orthorhombic NaGe2N3 (No. 36) (ε_[010] = -1.5%, uniaxial) was studied in PBE, where its strain energy equals 1.720 meV per atom and its axial stress under uniaxial loading (tensile positive) equals -2.929 GPa. monoclinic RuCoNi2Si8 (No. 10) (under biaxial strain of -2% in the (001) plane) was studied in PET-OMat-S (machine-learned potential), where its strain energy equals 4.992 meV per atom and its mean biaxial stress (tension positive) equals -2.702 GPa.